First-principles data

Within r2SCAN+rVV10, P4/mmm MnGa(110) on P-3m1 CaMg2Sb2(0001) is found to have a shortest nearest-neighbor distance across the interface of 2.63 Å and a dipole-induced potential shift at the interface of 1.23 eV. Within r2SCAN+rVV10, the tetragonal CuAl2 (110)/orthorhombic Cs2S3 (110) interface is found to have a shortest nearest-neighbor distance across the interface of 2.26 Å and a dipole-induced potential shift at the interface of 1.15 eV.